Calculated properties

[LAK ΔSCF on r²SCAN geometries] In-Ga-O in the amorphous phase (In:Ga at. ratio 1:2), Ga atom (neighbours O at 1.81, 1.95 and 1.96 Å; H at 1.51 Å; nearest metal Ga at 2.79 Å; 1.51 Å from the defect) at an O vacancy with one H 3.4 Å away (charge +1; as H on metal; the missing O was bonded to 1 In and 3 Ga; the metals nearest to the vacant site are Ga at 1.8 Å, Ga at 2.0 Å, Ga at 2.2 Å, In at 2.7 Å and Ga at 3.3 Å) (remark: not checked against measurements; a learned potential made the glass; without the cell's charged background, about 0.2 eV higher per unit of positive charge): core-electron binding energy shift ΔCEBE of Ga 2p from the Ga mean in the defect-free film = -0.44 eV
[ωB97M-V//r²SCAN+rVV10] ZnF2(110), reaction Zn* + 2 F* + 2 Hacnac(g) → Zn vacancy + Zn(acnac)2(g) + 2 HF(g) (acnac = 4-iminopent-2-en-2-olate) at a top Zn atom (originally bonded to 5 F), 1.65 nm² slab cell (remark: r2SCAN+rVV10 missed its lab check on which materials etch): overall reaction energy, normalised to the number of atoms removed = 2.89 eV
[r²SCAN on HSE06 geometries] wurtzite AlN (P6_3mc, #186), Ca_Al-Zn_Al associate, charge -1, spin 1/2, about Cs symmetry, nucleus: Al with 4 N at 1.88 to 1.90 Å, 3.21 Å from the atom with the most spin: aluminum-27 nuclear quadrupole coupling eQV_zz/h = 2.09 MHz, atomic spin population (Voronoi partitioning) = -0.001 electrons
[transition-state theory on r²SCAN+rVV10] TiN(111) capped by a complete NH layer occupying the next N layer's sites, reaction N-TiBr3* + NH3 → N-TiBr2(NH2)* + HBr (co-reactant's ligand exchange; following N-H* + TiBr4 → N-TiBr3* + HBr; the grafted Ti is bonded to one N and two NH of the surface), in-plane supercell area 0.93 nm² (remark: this method missed its lab check on barriers; a higher saddle may lie on the way; a lower path may exist; the products lie above the transition state): log10 of the rate constant in s⁻¹ from the adsorbed state at 300 °C = -1.4, log10 of the rate constant in s⁻¹ from the adsorbed state at 400 °C = 0.6
[HISS] ordered Hf0.5Zr0.5O2 (Pc, #7), C_O-H_i associate, O position, neighbour shell 1 Hf + 2 Zr averaging 2.11 Å, spin moment 0 μB at q = +3, 1 μB at q = +2, metastable at q = +2 (remark: it has rearranged away from the named sites; one charge is never the lowest (negative U)): ΔQ (+3/+2) = 4.12 amu^½ Å, ΔR_max between charge states +3 and +2 = 0.45 Å
[HSE06 on r²SCAN geometries] amorphous oxide with a metal composition of In:Ga:Zn = 5:1:3, In atom (bonded to 5 O at 2.06 to 2.20 Å), melt-quench model no. 5, without defects (remark: such values missed their lab check, which had only other elements; a learned potential made the glass): ¹¹⁵In nuclear quadrupole coupling constant (C_Q) = 317 MHz
[r²SCAN+rVV10//rev-vdW-DF2] the reaction CH3N(CH3)CH2C(CH3)O* → CH3CCH2N(CH3)CH3* + O* on Al-terminated Ni2Al3(10-11) (remark: not checked against measurements): energy change of the surface reaction, each species adsorbed on its own = -1.47 eV
[RPBE ΔSCF on r²SCAN+rVV10 geometries] uncovered (0001) face of cobalt, surface Co atom (bonded to 9 Co, and to 2 C and Ru of the adsorbate; 0.1 Å above the adsorbate-free surface's top heavy atom) beside intact adsorbed (benzene)(1,3-cyclohexadiene)ruthenium, θ = 1.19 nm⁻² (remark: its lab check passed, but had no case like this; partly dissociated, with a bond stretched by over 18%; its calibration, in a metal, may not carry over; about the mean of a spin-split line): Co 2p3/2 BE (vs. EF, one-point calibration to experiment) = 778.38 eV
[harmonic transition-state theory on rev-vdW-DF2] the reaction CH3CHCHC* → CH2CHCHC* + H* on Ir(100) (remark: this method missed its lab check on barriers): log10 of the forward rate constant in s⁻¹ at 200 °C = 8.3, log10 of the forward rate constant in s⁻¹ at 300 °C = 9.0, log10 of the forward rate constant in s⁻¹ at 400 °C = 9.5, log10(k_rev/s⁻¹) at 300 °C, per site at unit coverages = 5.9
[r²SCAN+rVV10] monoclinic HfO2(001) after fluorination, with 7.6 F atoms/nm² in bridge sites, C atom (bonded to 3 H and C; one of 2 alike) of intact adsorbed iPrOH, θ = 0.95 nm⁻² (remark: one of several forms of this termination; the surface is metastable, as it has a lower form): d(C–H) = 1.09 Å, r(C-C) = 1.51 Å, perpendicular height above the outermost heavy atom of the adsorbate-free substrate = 2.8 Å
[HSE06 ΔSCF on r²SCAN+rVV10 geometries] bixbyite Y2O3(111) fluorinated to 3.1 bridge-bonded F atoms nm⁻², surface Y atom (bonded to 5 O, and to O of the adsorbate; 1.4 Å below the adsorbate-free surface's top heavy atom; one of 3 alike) beside reacted HCOOH (split into CHO2 (on Y) and H (on O)), θ = 0.52 nm⁻² (remark: its lab check passed, but had no case like this; other products may be lower; less sure for a transition metal in a compound): Y 3d5/2 CLS relative to the substrate component = 0.61 eV
[optB88-vdW//rev-vdW-DF2] the reaction HCOOH* → CHOH* + O* on Ru(10-15) precovered with 0.6 cymene per nm², 1.69 nm² cell, cymene: p-cymene (remark: not checked against measurements; an adsorbed state may be short-lived; the search may have missed a lower arrangement of the layer): energy change of the surface reaction, each species adsorbed on its own = -0.63 eV
[HSE06 on r²SCAN geometries] amorphous InGaZnO4 (cooled at 270 K/ps), Ga atom (bonded to 4 O; 3.14 Å from the defect) at an O vacancy with one H 2.3 Å away (charge -1; as H on metal; the missing O was bonded to 2 In and 2 Zn; the metals nearest to the vacant site are Zn at 1.6 Å, In at 1.8 Å, Zn at 1.9 Å, In at 2.3 Å and Ga at 3.4 Å) (remark: such values missed their lab check; a learned potential made the glass; it may ionize in a larger cell; metals trap two of the electrons, and in HSE06 such forms are almost never as stable as charge +1): nuclear quadrupole coupling constant C_Q of ⁷¹Ga = 21.0 MHz
[r2SCAN] cubic GaP, Te_P-V_Ga associate, lowest-energy configuration for each charge state (remark: the spin is unsure; not checked against measurements): relaxation volume in charge state 0 = 2.6 Å³, (dE_f/dε_∥)_min over orientations, (001) biaxial strain, tension positive, q = 0 = -16 meV/%, upper bound over defect orientations of the formation energy change per unit tensile biaxial strain in the (001) plane, defect charge 0 = -16 meV/%, strain derivative of the defect formation energy for uniaxial stress along [110] (tensile strain positive), charge state 0, minimum over defect orientations = -18 meV/%, highest slope of formation energy vs. tensile strain among defect orientations, uniaxial stress along [110], charge 0 = 2 meV/%
[ωB97M-V/SMD//B3LYP-D4 with 12 explicit outer waters] the aqueous equilibrium [Pt(OH)4(H2O)2] + HSO4⁻ + H⁺ ⇌ [Pt(SO4)(OH)2(H2O)3] + H2O, ligand, in any protonation state: sulfate (remark: not checked against measurements, and ωB97M-V/SMD's mean absolute error on binding constants is 2.5 log units): logarithmic equilibrium constant log K at 25 °C = 4.3, ΔrG° at 25 °C = -24.8 kJ/mol
[CCSD(T)//ωB97X-D3(BJ)] Pd(CO)2⁻ + CO channel of dissociative attachment to Pd(CO)3 in the gas phase (remark: not checked against measurements): 0 K thermochemical limit for the reaction = 0.21 eV